Computed values

With PBE, we obtain for monoclinic As3SbSeTe5 (Cm, monoclinic) (remark: doubtful: the gap is so narrow that the bands may be inverted) a directionally averaged hole effective mass (harmonic mean) of 0.352 m₀.

With PBEsol, we obtain for 2H-SiC (P63mc) (-2.25% uniaxial strain along [11-20]) a directionally averaged hole effective mass (harmonic mean) of 0.689 m₀, a ΔE vs. the undeformed cell of 8.144 meV per atom and a uniaxial stress σ (positive in tension) of -11.30 GPa. Experiment gives unstrained SiC (4H, P63mc) a hole mass of 1 m_e (300 K).

With SCAN, we obtain for orthorhombic ordered Rb0.5Li0.5TaO3 (Pmm2, orthorhombic) (-1% uniaxial strain along [100]) (remark: doubtful) a directionally averaged hole effective mass (harmonic mean) of 1.636 m₀.

Calculations on a nanosheet of As2SeS2 (-1% biaxial strain in its plane) with PBE yield a directionally averaged hole effective mass (harmonic mean) of 0.809 m₀, a ΔE vs. the undeformed cell of 0.858 meV per atom and a mean in-plane 2D stress (positive = tensile) of -0.234 N/m.

With WC, we obtain for hexagonal CdS (cadmium sulfide) (P6_3mc, hexagonal) a directionally averaged hole effective mass (harmonic mean) of 0.283 m₀. In experiments on CdS (wurtzite, zincblende), the hole mass is 0.8 m_e (300 K).

Calculations on orthorhombic ordered PbS0.25Se0.25Te0.5 (Pmm2, orthorhombic) with PBEsol yield a directionally averaged hole effective mass (harmonic mean) of 0.123 m₀.

Calculations on MgSn2O3 (P3m1) with LDA+U (remark: doubtful: the gap is so narrow that the bands may be inverted) yield a directionally averaged hole effective mass (harmonic mean) of 0.580 m₀.

Calculations on ScCu2InO4 (P-3m1) with PBE+U+D3(BJ)-ATM (remark: doubtful) yield a directionally averaged hole effective mass (harmonic mean) of 2.157 m₀.

With LDA, we obtain for trigonal ordered In0.5Al0.5Sb (P3m1, trigonal) (-1.5% biaxial strain in the (0001) plane) a directionally averaged hole effective mass (harmonic mean) of 0.082 m₀.

With TPSS, we obtain for rhombohedral Ti2Si3C5 (R3m, rhombohedral) (remark: doubtful) a directionally averaged hole effective mass (harmonic mean) of 1.489 m₀.

With rVV10, we obtain for monoclinic ordered W0.25Mo0.75S3 (Pm, monoclinic) a directionally averaged hole effective mass (harmonic mean) of 1.067 m₀.

With r2SCAN, we obtain for rhombohedral ordered Ga0.2Al0.8P (R3m, rhombohedral) (+3% biaxial strain in the (0001) plane) a directionally averaged hole effective mass (harmonic mean) of 0.336 m₀.

Calculations on monoclinic NaAgIn2S4 (sodium silver indium sulfide) (C2/m, monoclinic) with MS2 yield a directionally averaged hole effective mass (harmonic mean) of 0.917 m₀.

With PBEsol, we obtain for NaCuH2Se2 (C2) a directionally averaged hole effective mass (harmonic mean) of 1.143 m₀.

With PBE, we obtain for orthorhombic ordered Mg0.25Cd0.75Se (Amm2, orthorhombic) a directionally averaged hole effective mass (harmonic mean) of 0.248 m₀.

Calculations on trigonal ordered MoSe0.25Te1.75 (P3m1, trigonal) with rev-vdW-DF2 yield a directionally averaged hole effective mass (harmonic mean) of 1.597 m₀.

Calculations on tetragonal YTaO4 (yttrium tantalum oxide) (P-4m2, tetragonal) with PBE yield a directionally averaged hole effective mass (harmonic mean) of 1.389 m₀.

Calculations on orthorhombic ordered PbTi0.5Hf0.5O3 (Amm2, orthorhombic) with PBEsol yield a directionally averaged hole effective mass (harmonic mean) of 0.540 m₀.

With PBEsol, we obtain for rhombohedral ordered AlP0.2As0.8 (R3m, rhombohedral) (-1% biaxial strain in the (0001) plane) a directionally averaged hole effective mass (harmonic mean) of 0.273 m₀, a ΔE vs. the undeformed cell of 2.398 meV per atom and an average in-plane stress (σ_xx + σ_yy)/2 (tensile > 0) of -1.687 GPa.

Calculations on tetragonal NaInTe2 (sodium indium telluride) (I4/mcm, tetragonal) (at 2 GPa) with PBEsol yield a directionally averaged hole effective mass (harmonic mean) of 0.420 m₀.

Calculations on monoclinic HfSiC2 (Cm, monoclinic) (+1.2% shear strain between [001] and [010]) with PBE yield a directionally averaged hole effective mass (harmonic mean) of 1.088 m₀.

With GLLB-SC, we obtain for orthorhombic GeSi5 (Pmma, orthorhombic) (-1.6% uniaxial strain along [010]) a directionally averaged hole effective mass (harmonic mean) of 0.218 m₀.

Calculations on tetragonal ordered Hf0.5Zr0.25Ti0.25S2 (I-4, tetragonal) with PBE+U yield a directionally averaged hole effective mass (harmonic mean) of 0.540 m₀.

Calculations on trigonal ZrGeSi2O8 (P3, trigonal) (at 4 GPa) with r2SCAN (remark: doubtful) yield a directionally averaged hole effective mass (harmonic mean) of 2.990 m₀.

With PBE+U, we obtain for monoclinic Ba3Al2ZrO8 (barium aluminum zirconium oxide) (Cm, monoclinic) a directionally averaged hole effective mass (harmonic mean) of 1.706 m₀.

With GLLB-SC, we obtain for Hf3ZrO8 (P-42m) (remark: doubtful) a directionally averaged hole effective mass (harmonic mean) of 1.218 m₀.

Calculations on trigonal Al3Ga3P5As (P3m1, trigonal) (-0.5% biaxial strain in the (0001) plane) with RPBE yield a directionally averaged hole effective mass (harmonic mean) of 0.328 m₀, a ΔE vs. the undeformed cell of 0.637 meV per atom and an average in-plane stress (σ_xx + σ_yy)/2 (tensile > 0) of -0.878 GPa.

Calculations on rhombohedral ScBi2GaO6 (scandium bismuth gallium oxide) (R3, rhombohedral) with LAK (remark: doubtful) yield a directionally averaged hole effective mass (harmonic mean) of 2.142 m₀.

With LDA+SOC, we obtain for a nanosheet of ordered ZrS1.5Se0.5 (+0.8% biaxial strain in its plane) (remark: doubtful) a directionally averaged hole effective mass (harmonic mean) of 1.392 m₀.

Calculations on chalcopyrite MgSiP2 (I-42d) (-0.8% uniaxial strain along [001]) with SCAN yield a directionally averaged hole effective mass (harmonic mean) of 0.366 m₀, a ΔE vs. the undeformed cell of 0.175 meV per atom and a uniaxial stress σ (positive in tension) of -0.330 GPa.

With LDA, we obtain for Mg2TiGeO6 (R3) (+1.6% uniaxial strain along [0001]) a directionally averaged hole effective mass (harmonic mean) of 1.431 m₀.

Calculations on In2GaAlO6 (Cm) (+2.25% shear strain between [100] and [010]) with PBEsol yield a directionally averaged hole effective mass (harmonic mean) of 2.622 m₀, a ΔE vs. the undeformed cell of 0.808 meV per atom and a stress in shear of 1.011 GPa.